otherwise H-covered Si(001)-2×1, band of the antisymmetric deformation of GeH3 bonded to Ge (2 modes per cell) at the reacting site after the step GeH4(g) → GeH3* + H* (at the two atoms of one dimer (bare Si and bare Ge)), 2.4 nm² cell; rev-vdW-DF2 (remark: not checked against measurements; the product may have lower forms); infrared intensity (per cell, field normal to the surface): 2.9 km/mol
β-Si3N4(0001) with 6.0 NH2/nm² and 6.0 NH/nm², band of the antisymmetric N-H stretch of weakly hydrogen-bonded NH2 bonded to Si (3 modes per cell) at the reacting site before the step N-H* + HfCp(NMe2)3 → N-Hf(C5H5)(NMe2)2* + HNMe2, slab model with a cell area of 1.5 nm²; PBEsol (remark: not checked against measurements); infrared intensity (per cell, field normal to the surface): 23 km/mol
SiO2(101) (α-cristobalite, 4.9 single silanols/nm²), band of the O-H stretch of OH bonded to Si (one mode per cell) at the reacting site after the step O-HfCl3* + H2O → O-HfCl2(OH)* + HCl (earlier: HfCl4 binds at O-H and loses Cl as HCl), slab model with a cell area of 1.6 nm²; PBEsol (remark: not checked against measurements; the product may have lower forms; rough, from few k-points); infrared intensity (per cell, summed over both in-plane directions): 200 km/mol
otherwise H-covered Ge(001)-2×1, with its top layer of Si, band of the scissor of SiH2 bonded to two Ge (one mode per cell) at the reacting site before the step Cl* + H* → HCl(g) (with both atoms from the first of two neighbouring top atoms that aren't dimerised (SiH-Cl and SiH-H); each site atom also has an outer H), 2.6 nm² cell; rev-vdW-DF2 (remark: not checked against measurements); infrared intensity (per cell, field normal to the surface): 18 km/mol
hydroxyl-covered (0001) face of alpha-Al2O3 with 15.3 bridged OH groups/nm², band of the Hf-O stretch of O bonded to two Al and Hf (mixed with the skeletal bend at Al bonded to six O; Al-O stretch of O bonded to two Al and Hf; one mode per cell) at the reacting site before the step O-HfCl3* + H2O → O-HfCl2(OH)* + HCl (earlier: HfCl4 binds at O-H and loses Cl as HCl), slab model with a cell area of 1.4 nm²; PBEsol (remark: not checked against measurements; rough, from few k-points); infrared intensity (per cell, summed over both in-plane directions): 250 km/mol
OH-covered monoclinic HfO2(-111) (2.3 terminal OH nm⁻², 2.3 bridging OH nm⁻²), band of the O-H stretch of hydrogen-bonded OH bonded to two Hf (the higher in wavenumber of 2 such; one mode per cell) at the reacting site after the step O-H* + HfI4 → O-HfI3* + HI, slab model with a cell area of 1.3 nm²; rev-vdW-DF2 (remark: not checked against measurements; the product may have lower forms); infrared intensity (per cell, field normal to the surface): 10 km/mol